| Crystal | Symmetry | Method | Result | experimental value |
|---|---|---|---|---|
| La$_{2}$CuFeO$_{6}$ | Fm$\bar{3}$m | r2SCAN+U, averaged at 300 K | average hole effective mass 0.44 m_0 | - |
| KTaTe2 | P-6m2 | a calculation of effective masses (r2SCAN on HSE06+D3's structure, without spin-orbit coupling) | average hole effective mass 0.49 m_0; electron density-of-states effective mass 2.79 m_0; minimum directional electron effective mass 0.50 m_0; effective electron mass m$_{n}$* in the direction of largest mass 1.01 m_0; energy separation to the next conduction band at the CBM 1.05 eV; valence-band DOS effective mass 1.29 m_0 | - |
| Ga$_{3}$BO$_{6}$ | Pna2$_{1}$ | r2SCAN, averaged at 300 K | average hole effective mass 4.92 m_0 | - |
| potassium hexachloropalladate(IV) | Fm$\bar{3}$m | a calculation of effective masses (r2SCAN on HSE06's structure, without spin-orbit coupling) | average hole effective mass 2.12 m_0; electron density-of-states effective mass 1.62 m_0; minimum directional electron effective mass 0.82 m_0; effective electron mass m$_{n}$* in the direction of largest mass 0.82 m_0; energy separation to the next conduction band at the CBM 0.85 eV; valence-band DOS effective mass 8.21 m_0 | - |
| AgHgGaSe3 | C2221 | r2SCAN+D4, averaged at 300 K | average hole effective mass 1.35 m_0 | - |
| potassium antimonide | P6$_{3}$/mmc | r2SCAN+rVV10, averaged at 300 K | average hole effective mass 4.24 m_0 | - |
| ZnAlSbSe | Cc | a calculation of effective masses (r2SCAN on HSE06's structure, without spin-orbit coupling) | average hole effective mass 0.75 m_0; electron density-of-states effective mass 0.12 m_0; minimum directional electron effective mass 0.11 m_0; effective electron mass m$_{n}$* in the direction of largest mass 0.13 m_0; energy separation to the next conduction band at the CBM 0.54 eV; valence-band DOS effective mass 1.51 m_0 | - |
| Ag2Se | Cmcm | a calculation of effective masses (r2SCAN on HSE06's structure, without spin-orbit coupling) | average hole effective mass 0.50 m_0; electron density-of-states effective mass 0.51 m_0; minimum directional electron effective mass 0.23 m_0; effective electron mass m$_{n}$* in the direction of largest mass 0.56 m_0; energy separation to the next conduction band at the CBM 0.64 eV; valence-band DOS effective mass 0.72 m_0 | Ag2Se (P212121): hole mass = 0.54 m_e, electron mass = 0.12 m_e |
| hexagonal InGaO$_{3}$ | P6$_{3}$/mmc | a calculation of effective masses (r2SCAN on HSE06's structure, without spin-orbit coupling) | average hole effective mass 2.64 m_0; electron density-of-states effective mass 0.23 m_0; minimum directional electron effective mass 0.22 m_0; effective electron mass m$_{n}$* in the direction of largest mass 0.23 m_0; energy separation to the next conduction band at the CBM 2.34 eV; valence-band DOS effective mass 7.90 m_0 | - |
| RaBaSn2O6 | Fm-3m | r2SCAN, averaged at 300 K | average hole effective mass 2.03 m_0 | - |
| RbTlBi2S4 | R-3m | r2SCAN, averaged at 300 K | average hole effective mass 1.38 m_0 | - |
| CuBO$_{2}$ | I$\bar{4}$2d | r2SCAN, averaged at 300 K | average hole effective mass 9.30 m_0 | - |
| LiTlSe | P4/nmm | a calculation of effective masses (r2SCAN on HSE06's structure, without spin-orbit coupling) | average hole effective mass 1.03 m_0; electron density-of-states effective mass 0.32 m_0; minimum directional electron effective mass 0.26 m_0; effective electron mass m$_{n}$* in the direction of largest mass 0.51 m_0; energy separation to the next conduction band at the CBM 3.27 eV; valence-band DOS effective mass 1.43 m_0 | - |
| YAuS$_{2}$ | P$\bar{4}$2$_{1}$m | r2SCAN, averaged at 300 K | average hole effective mass 0.81 m_0 | - |
| BaSrCa2Sn2 | P4mm | r2SCAN+rVV10, averaged at 300 K | average hole effective mass 0.86 m_0 | - |
| CsTlBi$_{2}$S$_{4}$ | P2/m | r2SCAN, averaged at 300 K | average hole effective mass 0.58 m_0 | - |